First-principles data

Calculations on the (10-10) face of Ag2PtMg6 [P-3m1, trigonal] (16.2 Å film) with DFT (PBEsol) (remark: doubtful: the cells may differ in a second way, such as a distortion that only some of them made, so their differences needn't come from the stated change) yield a surface energy of 0.98 J/m2.